Simulation summary

DFT-HSE06 run on trigonal SnTe2 (tin ditelluride) (space group P-3m1), (10-10) face, 11.1 Å film finished: WF = 4.70 eV
DFT (LDA) run on monoclinic Ge3SiC4(010) (space group Cm), 13.0 Å film finished: WF = 4.99 eV
EV93 run on MoPtPdNi (space group P4mm), (110) surface, 3.8 Å film finished: WF = 4.18 eV
DFT-PBEsol run on orthorhombic TaNb2W2Mo(010) (space group Amm2), 4.5 Å film finished: WF = 4.60 eV